Calculated properties

| formula | symmetry | theory | electron-phonon coupling parameter | electron MFP at 300 K [nm] | measured |
|---|---|---|---|---|---|
| LaB6 | Pm-3m | r²SCAN | 0.224 | 23.95 | electron–phonon coupling constant = 0.33 (by McMillan's formula, from superconducting transition temperature) |